## In$_{2}$AlAs$_{2}$Sb (I$\bar{4}$m2), (100) surface plane, 10.8 Å film
PBEsol+D3(BJ) results
remark: doubtful: it includes the strain energy of another functional's geometry
surface formation energy: 0.79 J m-2

## MgCd$_{2}$SSe$_{2}$ (Imm2), Bi$_\text{Se}$, 1 in 10
LDA results
remark: doubtful: it includes the strain energy of another functional's geometry
substitution energy E$_{sub}$: 2.84 eV

## Cs$_{2}$HfCl$_{4}$Br$_{2}$ (C2/m)
PET-MAD-S 1.6 (machine-learned potential) results
K$_{0}$: 13 GPa

## K$_{2}$LaO$_{6}$I (Fm$\bar{3}$m), V$_\text{I}^{0}$, 40-atom cell
r2SCAN results
average outward relaxation of the first-neighbor shell around the defect: 0.438 Å
maximum atomic displacement in the host lattice: 0.438 Å